Crystal	Symmetry	Theory	Result
HgSeO2F	P-1, #2	HSE	calculated lowest direct bandgap 4.17 eV
MgSn<sub>3</sub>SbTe<sub>3</sub>	Pm-3m	isotropic Eliashberg theory in PBEsol	isotropic Migdal–Eliashberg critical temperature 0.2 K